Computed values

Compound & Symmetry & Method & Result \\
\hline
La3Ga2 & C2/c & DFT-r2SCAN & per-atom electron population of the occupied Ga(4p) states 2.1; DOS-weighted average of E − E$_F$ over occupied Ga 4p states -1.44 eV \\
CoNiCu & P3m1 & DFT-r2SCAN & per-atom electron population of the occupied Co(3d) states 7.7; DOS-weighted average of E − E$_F$ over occupied Co 3d states -2.91 eV; per-atom electron population of the occupied Ni(3d) states 8.8; DOS-weighted average of E − E$_F$ over occupied Ni 3d states -2.19 eV; per-atom electron population of the occupied Cu(3d) states 9.8; DOS-weighted average of E − E$_F$ over occupied Cu 3d states -3.12 eV \\